Simulation summary

Compound & Space group & Case & Method & Remark & Defect formation enthalpy ΔH$_{f}$ [eV] \\
\hline
Sr$_{2}$MgIr$_{4}$Ge$_{3}$ & P$\bar{4}$m2 & $\mathrm{V_{Ge}}$[0] (5-fold site), 30-atom supercell, elemental reference states & r2SCAN & - & 3.68 \\
SnSi$_{4}$C$_{3}$Ge$_{2}$ & P3m1 & $\mathrm{C_{Ge}}$[0] (site 1 of 2), 30-atom supercell, elemental reference states & SCAN & doubtful: it includes the strain energy of another functional's geometry & -1.16 \\
ordered Ge$_{0.25}$Si$_{0.75}$ & Pmmn & $\mathrm{Si_{Ge}}$[0], Si-rich limit, 32-atom supercell & mBEEF & doubtful: it includes the strain energy of another functional's geometry & 0.02 \\
Fe2Pd5Au & Pbam & neutral Au vacancy, 32-atom cell, from the pure elements & PBEsol & - & 1.65 \\
FrCdCl$_{3}$ & Pm$\bar{3}$m & $\mathrm{Cd_{i}}$[0], 40-atom supercell, elemental reference states & PET-MAD-S 1.6 (machine-learned potential) & - & 3.03 \\
GaAl$_{2}$N$_{2}$As & P3m1 & $\mathrm{N_{As}}$[0] (site 2 of 2), 48-atom supercell, elemental reference states & PBEsol & - & -1.64 \\
La$_{2}$MnPt$_{3}$As$_{4}$ & P$\bar{4}$m2 & $\mathrm{V_{Pt}}$[0] (4-fold site), 30-atom supercell, elemental reference states & PET-OMat-S (machine-learned potential) & not the ground state & 1.23 \\
Ba$_{3}$Ti$_{2}$SnO$_{9}$ & P$\bar{3}$m1 & $\mathrm{V_{Ti}}$[0], 30-atom supercell, elemental reference states & SevenNet-l3i5 (machine-learned potential) & - & 13.78 \\
Pt$_{4}$S$_{2}$Se$_{5}$Te & P3m1 & $\mathrm{V_{Pt}}$[0] (site 3 of 4), 36-atom supercell, elemental reference states & SevenNet-0 (machine-learned potential) & doubtful: it includes the strain energy of another functional's geometry & 2.20 \\
Y$_{2}$CoZn & P4/mmm & $\mathrm{Co_{Zn}}$[0], 32-atom supercell, elemental reference states & MACE-MPA-0 (machine-learned potential) & - & 0.73 \\
InAl$_{3}$PSb$_{3}$ & Pmm2 & $\mathrm{V_{Sb}}$[0] (site 2 of 3), 32-atom supercell, elemental reference states & PBEsol & doubtful: the cell, or its vacuum, may be too small for this result & 2.11 \\
BaHfS$_{3}$ & Cmcm & $\mathrm{V_{Ba}}$[0], 30-atom supercell, elemental reference states & rSCAN & doubtful: it includes the strain energy of another functional's geometry & 6.79 \\
Y$_{2}$Zn$_{3}$Ge & Fmmm & $\mathrm{V_{Ge}}$[0], 36-atom supercell, elemental reference states & r2SCAN & - & 2.66 \\
Sr$_{3}$LaPt$_{8}$ & Cm & $\mathrm{V_{Sr}}$[0] (next to 3 La, 12 Pt and 1 Sr), 36-atom supercell, elemental reference states & r2SCAN & - & 1.43 \\
Ag$_{3}$In & C2/m & $\mathrm{N_{i}}$[0], In-rich limit, 32-atom supercell & r2SCAN & - & 2.39 \\
Ta4Ni5Sn5 & I-4 & neutral Sn vacancy (9-fold site), 28-atom cell, from the pure elements & PBEsol & - & 4.87 \\